Simulation summary

crystal & case & theory & remark & core-level C 1s binding-energy shift (relative to C bonded to 3 H and Al in gaseous AlMe3) [eV] \\
\hline
bare wurtzite ZnO(10-10) & C atom (in C2H6Al; bonded to 3 H and Al, and to Zn of the surface) of the adsorbed product of the step AlMe3 → AlMe2* + Me*, coverage 0.75 per nm² & HSE06 ΔSCF on r²SCAN+rVV10 geometries & not checked against measurements; the product may have lower forms & -0.38 \\